When monoclinic Ag₂AuF₆ [C2/c] is calculated with r2SCAN meta-GGA, the density of states at the Fermi level with spin-orbit coupling is 0.14 per eV per atom.
We ran r2SCAN meta-GGA on tetragonal Pt₅SiAs [P4/mmm] and found that its density of states at the Fermi level with spin-orbit coupling is 0.55 per eV per atom.
We ran r2SCAN meta-GGA on tetragonal Tl₂AgCu₂F₇ [I4/mmm] and found that its density of states at the Fermi level with spin-orbit coupling is 0.14 per eV per atom.
We ran r2SCAN meta-GGA on orthorhombic Ba₃Pd₂Sn₇ [Cmmm] and found that its density of states at the Fermi level with spin-orbit coupling is 0.53 per eV per atom.
When LaPdPtIn [P-6m2] is calculated with r2SCAN meta-GGA, the density of states at the Fermi level with spin-orbit coupling is 0.46 per eV per atom.
When orthorhombic La₃Pt₄Sn₄ [Immm] is calculated with r2SCAN meta-GGA, the density of states at the Fermi level with spin-orbit coupling is 0.57 per eV per atom.
We ran r2SCAN+rVV10 on monoclinic La₃RuI₃ [P2₁/m] and found that its density of states at the Fermi level with spin-orbit coupling is 0.15 per eV per atom.
We ran r2SCAN meta-GGA on tetragonal BaAlSn₃ [I4mm] and found that its density of states at the Fermi level with spin-orbit coupling is 0.35 per eV per atom.